With HSE06, we obtain for rhombohedral Sb2S3 in R-3m, no. 166 a calculated band gap of 0.78 eV. In the lab, Sb2S3 (orthorhombic) shows a band gap of 1.7 eV (0 K, approximate).
Calculations on rhombohedral intermetallic Co2PdSn4 in R-3m, no. 166 with PBEsol yield a calculated band gap of 0.00 eV.
With HSE06+D3, we obtain for orthorhombic bismuth sulfide (Bi2S3) in Pnma, no. 62 a calculated band gap of 1.86 eV. Experiment gives it a band gap of 1.3 eV (direct).
Calculations on ZnBeGeSiN4 in I-4 with r2SCAN yield a calculated band gap of 3.86 eV.
With r2SCAN, we obtain for Mo2Ru in I4/mmm a calculated band gap of 0.00 eV.
Calculations on Li11O6 in P63/mmc with HSE06 yield a calculated band gap of 2.68 eV.
Calculations on Sn2SbSe in R-3m with r2SCAN yield a calculated band gap of 0.00 eV.
With r²SCANh, we obtain for SrMg2Si2 in I4/mmm a calculated band gap of 0.00 eV.
Calculations on tetragonal Ag3AsSe4 in I-42m, no. 121 with HSE06 yield a calculated band gap of 0.62 eV.
Calculations on tetragonal K8ZnTe2Se4 in I-4, no. 82 with HSE06+D3 yield a calculated band gap of 0.87 eV.
With HSE06, we obtain for monoclinic GaAlSe2Br2 in Pm, no. 6 a calculated band gap of 3.55 eV.
With r2SCAN, we obtain for trigonal intermetallic SrNi9 in P-3, no. 147 a calculated band gap of 0.00 eV.
With HSE06, we obtain for alpha-GaN a calculated band gap of 3.21 eV. When it is measured, the band gap is 3.4 eV (bulk).
Calculations on tetragonal Cu2BeSiSe4 in I-4, no. 82 with HSE06 yield a calculated band gap of 2.37 eV.
With HSE06, we obtain for chalcopyrite MgSnP2 a calculated band gap of 2.10 eV.
With HSE06, we obtain for inverse spinel MgCo2O4 in Imma, no. 74 a calculated band gap of 2.53 eV.
Calculations on orthorhombic ZnTeO3 in Pnma, no. 62 with r²SCANh yield a calculated band gap of 4.41 eV.
Calculations on monoclinic Sc3Ge2SbTe8 in Cm, no. 8 with HSE06 yield a calculated band gap of 1.16 eV.
With r2SCAN, we obtain for tetragonal BaPb14Ti16SnO48 in P4mm, no. 99 a calculated band gap of 1.91 eV.
With HSE06, we obtain for KLuMg6S8 in P-3m1 a calculated band gap of 3.74 eV.
With HSE06, we obtain for CaDyTiNbO4N2 in Pm (remark: 4f levels left out) a calculated band gap of 2.86 eV.
Calculations on tetragonal Zn3Se2Cl2 in P-4m2, no. 115 with HSE06 yield a calculated band gap of 3.24 eV.
Calculations on monoclinic hafnium tin sulfide (HfSn2S4) in C2/m, no. 12 with r²SCAN+rVV10 yield a calculated band gap of 1.46 eV.
With HSE06, we obtain for Na2LiTaNb2O6 in P-6m2 a calculated band gap of 2.19 eV.
Calculations on orthorhombic titanium tin oxide (TiSnO4) in Cmmm, no. 65 with G0W0 with spin-orbit coupling yield a calculated band gap of 3.66 eV.
Calculations on triclinic gadolinium gold oxide (GdAu3O6) in P-1, no. 2 with HSE06 yield a calculated band gap of 2.13 eV.
Calculations on monoclinic PtGeO4 in P2/m, no. 10 with HSE06 yield a calculated band gap of 1.43 eV.
Calculations on monoclinic CuZn2Sb2O8 in C2/m, no. 12 with HSE06 yield a calculated band gap of 2.58 eV.
Calculations on La2TaVO8 in Cm with r2SCAN yield a calculated band gap of 2.05 eV.
With r²SCAN+U, we obtain for tetragonal beryllium molybdenum oxide (BeMoO4) in I-4, no. 82 a calculated band gap of 4.50 eV.
With HSE06, we obtain for zinc-blende MgSe a calculated band gap of 3.62 eV. In experiments on it, the band gap is 4.05 eV (zinc blende, 300 K).
Calculations on cubic K2NbSbO6 in Fm-3m, no. 225 with HSE06 yield a calculated band gap of 4.12 eV.